DFT results

HfS2 (hafnium(IV) sulfide) (P6_3/mmc) | PBE+D3(BJ) | E − E_1T 217.3 meV atom⁻¹